Simulation summary

According to r²SCAN+rVV10, a full inhibitor layer of bis(dimethylamino)dimethylsilane (bound by SiMe2(NMe2)2 → SiC4H12N* + C2H6N*) on distorted bare cubic TaN(100) surface (1.54 nm² cell, 1.3 molecules per nm²) (remark: its electronic state is in doubt) has a mean d(Si-N) of the bonds to the surface of 1.73 Å, a mean d(N-Ta) of the bonds to the surface of 2.40 Å, a mean Bader charge of the largest adsorbed fragment of a molecule of 0.76 e and a difference in cell dipole moment, inhibited minus uninhibited surface (positive if its positive end points outward) of 0.99 e Å.